First-principles data

crystal & symmetry & case & method & remark & result \\
\hline
Ca1 Rh2 Y1 (110) surface & No. 123 & 9.5 Å thick film & HSE03 & - & electronic DOS in a window of about ±0.2 eV centered on the Fermi energy 0.531 states/eV per atom \\
Zr2Zn3 & Fdd2 & (100) surface, 9.3 Å film & hybrid DFT (HSE06) & - & electronic DOS in a window of about ±0.2 eV centered on the Fermi energy 0.866 states/eV per atom \\
ZrAuGa & P-6m2 & (11-20) surface, 6.5 Å film & hybrid DFT (HSE06) & - & electronic DOS in a window of about ±0.2 eV centered on the Fermi energy 0.525 states/eV per atom \\
Ca1 Sn2 Sr1 Zn2 & No. 156 & - & hybrid DFT (HSE06) & - & electronic DOS in a window of about ±0.2 eV centered on the Fermi energy 0.083 states/eV per atom \\
Al2 Cu1 Pt1 Ti2 (11-20) surface & No. 187 & 6.5 Å thick film & r2SCAN+SOC & - & electronic DOS in a window of about ±0.2 eV centered on the Fermi energy 0.948 states/eV per atom \\
Hf1 N2 Ti2 (100) surface & No. 71 & 9.3 Å thick film & SOGGA & - & electronic DOS in a window of about ±0.2 eV centered on the Fermi energy 0.654 states/eV per atom \\
CaNiCN & - & (100) film, about 9 Å thick (on the ordered crystal's own axes) & DFT (LDA) & - & electronic DOS in a window of about ±0.2 eV centered on the Fermi energy 0.444 states/eV per atom \\
SrCaAu2Sn2 & P-3m1 & (11-20) surface, 9.6 Å film & DFT (LDA) & - & electronic DOS in a window of about ±0.2 eV centered on the Fermi energy 0.465 states/eV per atom \\
Au1 Pd1 Zr4 (110) surface & No. 123 & 7.0 Å thick film & DFT (r2SCAN) & - & electronic DOS in a window of about ±0.2 eV centered on the Fermi energy 1.449 states/eV per atom \\
Cu1 La2 Si2 & No. 12 & - & HISS & - & electronic DOS in a window of about ±0.2 eV centered on the Fermi energy 0.471 states/eV per atom \\
Ge2 Mg1 Sc2 (100) surface & No. 127 & 13.9 Å thick film & DFT (PBEsol) & - & electronic DOS in a window of about ±0.2 eV centered on the Fermi energy 0.442 states/eV per atom \\
Sn4 Sr3 Zn2 (110) surface & No. 12 & 8.7 Å thick film & hybrid DFT (HSE06) & - & electronic DOS in a window of about ±0.2 eV centered on the Fermi energy 0.373 states/eV per atom \\
Mg1 P1 Sn1 & - & slab cut parallel to the (100) plane, film thickness ~9 Å, plane indexed on the ordered lattice, In replacing the outermost Mg atoms & DFT (PBEsol) & doubtful & electronic DOS in a window of about ±0.2 eV centered on the Fermi energy 0.572 states/eV per atom \\
Lu2 Pt1 (010) surface & No. 62 & 9.2 Å thick film & vdW-DF-C09 & - & electronic DOS in a window of about ±0.2 eV centered on the Fermi energy 0.895 states/eV per atom \\
Al1 Au3 Pd4 & No. 139 & - & hybrid DFT (HSE06) & - & electronic DOS in a window of about ±0.2 eV centered on the Fermi energy 0.155 states/eV per atom \\
Co2 Ir1 Ti3 & No. 123 & - & DFT (PBEsol) & - & electronic DOS in a window of about ±0.2 eV centered on the Fermi energy 1.115 states/eV per atom; DOS spin polarization near E_F 3.10 %; polycrystalline shear modulus in the Voigt-Reuss-Hill approximation 60.36 GPa; polycrystalline Young's modulus (Hill) 164.5 GPa; elastic stiffness coefficient c11 274.7 GPa; elastic stiffness coefficient c12 130.2 GPa \\
Ca1 La2 Mg1 (110) surface & No. 99 & 5.2 Å thick film & DFT (PBEsol) & - & electronic DOS in a window of about ±0.2 eV centered on the Fermi energy 1.448 states/eV per atom \\
Ag3 In8 Zn1 & - & slab cut parallel to the (111) plane, thickness ~11 Å, Ga replacing the outermost In atoms & DFT (r2SCAN) & - & electronic DOS in a window of about ±0.2 eV centered on the Fermi energy 0.386 states/eV per atom \\
Mo2 Nb1 V1 & No. 225 & - & hybrid DFT (HSE06) & - & electronic DOS in a window of about ±0.2 eV centered on the Fermi energy 0.543 states/eV per atom; average electron speed at the Fermi level 7.979 10⁵ m/s \\
Fe4 Rh1 Zr5 (110) surface & No. 123 & 8.9 Å thick film & HSE03 & - & electronic DOS in a window of about ±0.2 eV centered on the Fermi energy 0.579 states/eV per atom; DOS spin polarization near E_F -2.49 %; maximum atom-resolved spin moment 2.945 μ_B \\
LaPtBN & P4/nmm & (100) surface, 9.5 Å film & DFT (r2SCAN) & doubtful & electronic DOS in a window of about ±0.2 eV centered on the Fermi energy 0.398 states/eV per atom \\
Nb3 Ta2 Zr1 (110) surface & No. 123 & 7.0 Å thick film & HSEsol & - & electronic DOS in a window of about ±0.2 eV centered on the Fermi energy 0.934 states/eV per atom \\
AgCu & P4/mmm & - & hybrid DFT (HSE06) & - & electronic DOS in a window of about ±0.2 eV centered on the Fermi energy 0.258 states/eV per atom \\
Pt5 Rh4 Zn1 (110) surface & No. 123 & 5.8 Å thick film & TM & - & electronic DOS in a window of about ±0.2 eV centered on the Fermi energy 1.560 states/eV per atom \\
Sc2HfIn3 & P4/mmm & (101) surface, 9.2 Å film & DFT (r2SCAN) & - & electronic DOS in a window of about ±0.2 eV centered on the Fermi energy 0.868 states/eV per atom \\
Bi2 Pd1 Y1 (100) surface & No. 129 & 9.2 Å thick film & DFT (PBEsol) & - & electronic DOS in a window of about ±0.2 eV centered on the Fermi energy 0.523 states/eV per atom \\
Ga1 Sb1 Sn2 (110) surface & No. 122 & 11.2 Å thick film & HSEsol & - & electronic DOS in a window of about ±0.2 eV centered on the Fermi energy 0.077 states/eV per atom \\
B1 C1 Pd1 Y1 (100) surface & No. 129 & 9.3 Å thick film & BEEF-vdW & - & electronic DOS in a window of about ±0.2 eV centered on the Fermi energy 0.242 states/eV per atom \\
Cu2 Mg3 Rh1 & No. 123 & - & DFT (r2SCAN) & - & electronic DOS in a window of about ±0.2 eV centered on the Fermi energy 0.316 states/eV per atom \\
Ca3 Ge4 Zn2 (110) surface & No. 12 & 11.7 Å thick film & WC & - & electronic DOS in a window of about ±0.2 eV centered on the Fermi energy 0.295 states/eV per atom \\
Ag4 Pd5 (100) surface & No. 139 & 12.6 Å thick film & DFT (PBEsol) & - & electronic DOS in a window of about ±0.2 eV centered on the Fermi energy 0.778 states/eV per atom \\
Li1 O6 Ru1 Sr2 & No. 87 & - & DFT (r2SCAN) & - & electronic DOS in a window of about ±0.2 eV centered on the Fermi energy 0.371 states/eV per atom; DOS spin polarization near E_F 93.85 %; maximum atom-resolved spin moment 0.615 μ_B \\